Calculations on monoclinic Al2GaInAs2Sb2 [P2] with r2SCANh yield a volume per atom of 27.1 Å³ per atom.

Calculations on cubic InAg2Ca [Fm-3m] with rSCAN yield a volume per atom of 21.5 Å³ per atom.